Computed values

formula  space group  system  method  remark  result  experiment
orthorhombic Mg5Zn3  Cmmm  at the lattice parameters of Mg5Au3  DFT-r2SCAN  -  average distance from each atom to its closest neighbor 2.813 angstrom; average Zn-site bond length (first coordination sphere) 2.897 angstrom  -
orthorhombic Cd3Be2S5  Imm2  -  DFT-PBEsol  without LO-TO splitting  highest phonon wavenumber at q = 0 (without LO–TO splitting) 557 cm-1  -
Ti6CrNi5  Cmmm  -  DFT-r2SCAN  -  atomic volume 13.4 Å^3/atom  -
orthorhombic Cu3AuMg6  Amm2  -  SevenNet-l3i5 (machine-learned potential)  -  Hill-averaged shear modulus G_H 16.14 GPa; Hill-averaged Young's modulus 44.19 GPa; Poisson's ratio (Voigt–Reuss–Hill average) 0.369; polycrystalline longitudinal elastic wave velocity v_l 3.915 km s⁻¹; polycrystalline shear wave velocity 1.784 km s⁻¹; elastic-constant Debye temperature T_D 230.8 K  -
rhombohedral Cd5SSeTe3  R3m  -  revTPSS  doubtful: it includes the strain energy of another functional's geometry  formation energy per atom -0.41 eV/atom  -
orthorhombic Cu6BiSbSe8  Amm2  (001) in-plane biaxial strain of +3.6%, no out-of-plane cell relaxation  DFT-r2SCAN  doubtful: the average over energy may be far from the value at the Fermi level itself, and can even change the other way  density of states N(E) averaged over approximately E_F ± 0.4 eV 0.619 states/eV per atom  -
monoclinic Mg2Pb5S5Se2  Cm  -  DFT-PBEsol  -  hole effective mass (harmonic mean over directions) 0.255 m_0  -
chalcopyrite ZnSnAs2  I-42d  ε_[110] = +1.6%, uniaxial  DFT-HSE06  -  computed E_g^dir 0.612 eV; ΔE vs. the undeformed cell 1.807 meV/atom; stress along the uniaxial loading direction (positive for tension) 1.458 GPa  unstrained ZnSnAs2 (I-42d): band gap = 0.7 eV
rhombohedral MgCd4Te5  R3m  -  SevenNet-l3i5+D3(BJ) (machine-learned potential)  -  atomic volume 34.4 Å^3/atom  -
triclinic AgSb2F12  P-1  (001) biaxial strain, ε = -1.6%  HSE06+D3(BJ)  -  computed electronic band gap 0.00 eV  -
BeHgPbSe4  I-4  -  revM11  -  computed E_g^dir 4.814 eV  -
monoclinic C6Br6  P2_1/c  (100) biaxial strain, ε = +0.75%  N12  -  hole effective mass (harmonic mean over directions) 2.538 m_0  -
Y2S3  Fddd  -  DFT-HSE06  -  computed E_g^dir 2.807 eV  Y2S3 (monoclinic, P21/m): band gap = 2.58 eV
monoclinic Ti2RuFeO6  Cm  -  LAK  -  density of states N(E) averaged over approximately E_F ± 0.2 eV 0.126 states/eV per atom; spin polarisation near the Fermi level -59.21 %; largest single-site spin moment (m_max) 3.726 μ_B  -
monoclinic SnGeSSe  P2_1/m  (001) biaxial strain, ε = -2%  rev-vdW-DF2  -  atomic volume 23.4 Å^3/atom  -
Sc6CoZn5  Immm  -  DFT-r2SCAN  -  formation energy per atom -0.39 eV/atom  -